Q: What does PBE0-D3(BJ)//ωB97X-D3(BJ) give for the gas-phase dissociative ionization e⁻ + CoCp(chd) → Co(chd) + Cp⁺ + 2 e⁻ (chd: 1,3-cyclohexadiene) (remark: not checked against measurements; the double hybrid and the other functionals disagree; a ground state's spin is unsure)?
A: The thermochemical threshold energy at 0 K is 12.24 eV.